Calculated properties

the reaction Ru(C2H5)Cp(CO)2* → Ru(C2H5)(CO)2* + (Cp)* on Ru(0001) precovered with 3.8 NH per nm² (1.59 nm² cell) was studied in RPBE//rev-vdW-DF2 (remark: DFT didn't follow the whole path), where its transition-state level on the energy profile, with the gas-phase reactant as zero equals 0.93 eV.